We ran HISS on titanium-site magnesium in rutile TiO₂ (spin-polarized, total moment 1 μB at charge state -1 and 0 μB at charge state -2) (remark: one charge is never the lowest (negative U); depends on the cell's size; the host also self-traps holes; such values missed their lab check) and found that its vertical absorption energy for exciting a valence band electron to the defect at charge -1 is 2.57 eV.

When vacancy-mediated migration of tin in TaC (#225) (occupying the C lattice site, associated with a missing C atom) is calculated with PBEsol on r²SCAN geometries (remark: not checked against measurements; activation energies built on it missed their lab check), the 3D migration barrier is 3.34 eV and the highest transition-state energy among the impurity hops, referenced to the ground-state impurity–vacancy complex is 3.19 eV.

When a Ga atom (bonded to 4 O; 3.70 Å from the defect) at an O vacancy with one H 2.4 Å away (charge -1; as H on metal; the missing O was bonded to 2 In, 1 Ga and 1 Zn; the metals nearest to the vacant site are In at 1.5 Å, In at 1.8 Å, Zn at 2.6 Å, Ga at 2.9 Å and Zn at 3.7 Å) in amorphous 5:1:3 indium-gallium-zinc oxide is calculated with DFT-r2SCAN (remark: not checked against measurements; a learned potential made the glass; it may ionize in a larger cell; metals trap two of the electrons, and in HSE06 such forms are almost never as stable as charge +1; without the cell's charged background, about 0.2 eV higher per unit of positive charge; with the core hole its sign may differ), the Ga 1s XPS binding energy shift (initial-state approximation) referenced to the mean of all Ga sites in the defect-free film is -0.49 eV and the initial-state Ga 1s core-level binding energy shift relative to the same atom in the defect-free structure is -0.37 eV.

We ran RPBE//rev-vdW-DF2 on Zn(C₂H₅)₂ adsorbed on Ir(111) precovered with hexafluoroacetylacetonate at 1.9 per nm² (1.61 nm² cell, hfac: hexafluoroacetylacetonate) (remark: the same calculation in rev-vdW-DF2 missed its lab check on clean surfaces; an adsorbed state may be short-lived; it may split as it lands; the clean surface's cell may differ in width) and found that its coverage-induced change in adsorption energy from the clean surface (positive if weaker) is 0.97 eV.

When Cr at the Σ5 (001) twist grain boundary in bcc Mo (one solute atom per 0.99 nm²) is calculated with RPBE (remark: only its sign in r2SCAN was checked against measurements), the change in ideal work of separation per segregant atom, Rice-Wang thermodynamic model, segregant at its most favourable site on either fracture surface (negative if embrittling) is 0.54 eV.

We ran PBEsol ΔSCF on r²SCAN+rVV10 geometries on a surface Hf atom (bonded to 6 O, and to F of the adsorbate; 1.6 Å below the adsorbate-free surface's top heavy atom) beside intact adsorbed SiMe3F on hydroxylated monoclinic HfO₂(1̄11) surface (2.3 terminal OH/nm², 2.3 bridging OH/nm²) (coverage = 0.76/nm2) (remark: its lab check passed, but had no case like this; at best metastable, as a reacted form is lower; less sure for a transition metal in a compound) and found that its Hf 4f7/2 binding energy shift relative to the substrate peak is 0.34 eV.

We ran DFT-r2SCAN on a Zn atom (bonded to 5 O; 2.56 Å from the defect) at interstitial H (charge +1; as a hydroxyl; nearest metals Zn at 2.2 Å, Zn at 2.4 Å, Zn at 2.5 Å, Zn at 2.6 Å and Zn at 3.0 Å) in In-Zn-O in the amorphous phase (In:Zn at. ratio 1:5) (remark: not checked against measurements; a learned potential made the glass; includes a lasting rearrangement of the glass; without the cell's charged background, about 0.2 eV higher per unit of positive charge; with the core hole its sign may differ) and found that its Zn 1s XPS binding energy shift (initial-state approximation) referenced to the mean of all Zn sites in the defect-free film is -0.07 eV and its initial-state Zn 1s core-level binding energy shift relative to the same atom in the defect-free structure is 0.02 eV.

We ran a collision-limit estimate on PBE0-D3(BJ) on the gas-phase reaction RhCp(CO)(NCMe) → RhCp(CO) + MeCN (NCMe: acetonitrile) (remark: not checked against measurements; a ground state's spin is unsure) and found that its maximum possible log10 k∞ at 200 °C, k∞ in s⁻¹ is 2.7.

We ran ωB97X-D3(BJ) on the TS of the gas-phase protonolysis VOCl₃ + HN(CH₃)₂ → VO(N(CH₃)₂)Cl₂ + HCl (singlet pathway) and found that its magnitude of the imaginary vibrational frequency is 972 cm⁻¹ and its net charge of the first reactant fragment from Hirshfeld population analysis is -0.25 e.

We ran PBEsol on HSE06 geometries on a defect pair of aluminum-site magnesium and aluminum-site zirconium in α-Al₂O₃ (charge -1, spin 1/2, about C1 symmetry, nucleus: Al with 6 O at 1.78 to 2.00 Å, 3.62 Å from the atom with the most spin) (remark: the isotropic part lacks core polarization) and found that its isotropic ²⁷Al HFCC is 35.6 MHz and its ²⁷Al dipolar hyperfine coupling b (A∥ = a_iso + 2b) is 1.21 MHz.

When the reaction Co(iPr-amd)2* → Co(CH3CH(CH3)NC(CH3)NC(CH3)CH3)(iPr-amd)* + H* on Co/Si-terminated CoSi(100) precovered with 3.8 I per nm² (1.56 nm² cell, iPr-amd: N,N'-diisopropylacetamidinate) is calculated with rev-vdW-DF2 (remark: this method missed its lab check on clean surfaces' barriers; the program warned about an electronic state; the search may have missed a lower arrangement of the layer), the activation barrier relative to the adsorbed reactant is 0.85 eV.

When iridium interstitial in amorphous CaMgSi₂O₆ (charge 0 e, most stable site in each amorphous cell, cell-averaged) is calculated with DFT-r2SCAN (remark: this method missed its lab check; a learned potential made the glass), the nearest-neighbor distance of Ir is 1.93 angstrom.

When gallium-site potassium in luzonite Ga₀.₇₅Al₀.₂₅As (#215) (atomically ordered alloy, growth limit most favourable to defect formation, potassium and gallium chemical potentials of -1.08 and -0.71 eV, respectively, measured from the elements) is calculated with r²SCAN with HSE06 band edges (remark: not converged with the cell's size; not checked against measurements), the defect formation energy at the valence band maximum (q = +3) is 4.55 eV, the defect formation energy at the valence band maximum (q = +2) is 3.90 eV, the defect formation energy at the valence band maximum (q = +1) is 3.58 eV, the defect formation energy at the valence band maximum (q = 0) is 3.76 eV, the defect formation energy at the valence band maximum (q = -1) is 4.34 eV and the defect formation energy at the valence band maximum (q = -2) is 5.21 eV.

When the Au adatom on single-layer 1T-SnS₂ is calculated with HSE06//r²SCAN+rVV10 (remark: the same calculation in r2SCAN+rVV10 missed its lab check on barriers; the program warned about an electronic state; may depend on the cell and k-mesh), the lowest hopping diffusion barrier is 0.509 eV.

When the band of the skeletal bend at CH bonded to two C (the 2nd highest in wavenumber of 3 such; one mode per cell) at the reacting site after the step N-H* + SiPh(OMe)3 → N-SiPh(OMe)2* + MeOH on β-Si3N4(0001) with 6.0 NH2 and 6.0 NH per nm² (1.5 nm² cell) is calculated with DFT-PBEsol (remark: not checked against measurements; the product may have lower forms; rough, from few k-points), the infrared intensity per cell, sum of the two in-plane polarizations is 14 km/mol.

When nickel-vacancy-assisted migration of nickel-site tin in fcc Ni (path: the lowest for long-range travel) is calculated with RPBE (remark: this method missed its lab check), the volume of migration, defined as +∂Em/∂p is 2.0 Å³, the lowest slope of migration energy vs. tensile biaxial strain in the (111) plane among hop orientations is -41 meV/%, the maximum ∂Em/∂ε_biax over orientations, (111) plane, tensile strain positive is -23 meV/%, the smallest signed change in migration barrier per unit tensile strain over all orientations, uniaxial stress along [100] is -82 meV/% and the upper limit over orientations of the slope of hopping barrier versus tensile strain, uniaxial loading along [100] is 42 meV/%.

When SiHF₂ adsorbed on the Si-terminated Mo₅Si₃(110) surface is calculated with rev-vdW-DF2, the net atoms-in-molecules (AIM) charge of the adsorbate is -0.31 e, the ΔWF on adsorption, 1.01 nm² per adsorbate is 0.41 eV and the highest adsorbate normal-mode frequency (harmonic approximation) is 1591 cm⁻¹.

When a surface O atom (bonded to 3 In, and to Zn of the adsorbate; 0.4 Å below the adsorbate-free surface's top heavy atom) beside the adsorbed product of the step O-ZnEt* + H2O → O-Zn(OH)* + C2H6 (earlier: ZnEt2 binds at O-H and loses Et as C2H6) on OH-terminated bixbyite In₂O₃(111) with a bridging OH density of 3.4 nm⁻² (coverage = 0.56/nm2) is calculated with r²SCAN+rVV10 (remark: the product may have lower forms), the length of the shortest oxygen–indium bond is 2.15 angstrom, the maximum O–In bond length is 2.30 angstrom and the O–Zn(ads) bond length is 1.91 angstrom.

We ran ωB97X-D3(BJ) on gaseous Pt(CO)2(PMe3)⁻ (doublet, anion of: dicarbonyl(trimethylphosphine)platinum) and found that its zero point energy (ZPE) is 3.535 eV.

When the gas-phase dissociation AsH(OiPr)2⁺ → AsH(OiPr)⁺ + OiPr is calculated with ωB97M-V//ωB97X-D3(BJ) (remark: not checked against measurements), the D(0 K) is 2.22 eV.

When the bismuth–vacancy pair (E center) in diamond cubic Si (#227) (charge +1, spin 1, about Cs symmetry, nucleus: Si with 3 Si at 2.34 to 2.36 Å and 1 Bi at 2.74 Å, 4.5 Å from the atom with the most spin, mean of 2 alike) is calculated with PBEsol on HSE06 geometries (remark: the ground state is unsure; not a gapped ground state in this method), the N↑ − N↓ in the atom's Voronoi cell is 0.089 electrons.

We ran r²SCAN+rVV10//rev-vdW-DF2 on the decomposition of SiH₃N(CH₃)₂* to SiH₂N(CH₃)₂* + H* over silicon-terminated tetragonal WSi₂(112) with preadsorbed oxygen (12.9 atoms/nm²) (A = 1.24 nm²) (remark: the same calculation in rev-vdW-DF2 missed its lab check on clean surfaces' barriers; the surface itself rearranges; may include a further rebuilding of the surface) and found that its activation barrier relative to the adsorbed reactant is 1.37 eV and its coverage-induced shift of the transition-state energy from its clean-surface value, both relative to the gas phase is 0.75 eV.

We ran DFT-r2SCAN on F-43m AlSb containing 5.4×10²⁰ cm⁻³ of C_Al defects (3.12% of Al sites) (ordered neutral dopants, r2SCAN+rVV10 lattice parameters of the pristine host, spin-orbit coupling neglected) (remark: not checked against measurements) and found that its ΔEC on doping, lowest sublevel of the split edge is -0.014 eV, its spectral weight carried by the lowest level arising from the conduction-band-edge splitting is 79 %, its conduction band edge shift ΔEc on doping (second-lowest split level) is 0.170 eV and its CB-edge spectral weight in the 2nd-lowest split level is 14 %.

We ran RPBE//rev-vdW-DF2 on CH₃N(CH₃)CH₂CHNCH* → N(CH₃)₂* + CH₂CHNCH* on Al-terminated NiAl(100) and found that its activation barrier relative to the adsorbed reactant is 0.75 eV.